compound; method; result
the gas-phase reaction CrO2Cl2 + H2O → CrO2Cl(OH) + HCl; PBE0-D3(BJ); "absolute value of the TS imaginary frequency 732 cm-1; length of the O-H bond being cleaved at the first-order saddle point 1.193 Å; length of the Cr-Cl bond being cleaved at the first-order saddle point 2.786 Å; Cl-H distance of the forming bond at the TS 1.534 Å; Cr-O distance of the forming bond at the TS 1.883 Å"
gas-phase reaction Ti(C5Me5)(OMe)3 + H2 → Ti(C5Me5)H(OMe)2 + MeOH; PBE0-D3(BJ); "absolute value of the TS imaginary frequency 984 cm-1; internuclear distance of the partially broken H-H bond in the activated complex 1.032 Å; length of the Ti-O bond being cleaved at the first-order saddle point 2.101 Å; O-H distance of the forming bond at the TS 1.198 Å; Ti-H distance of the forming bond at the TS 1.944 Å"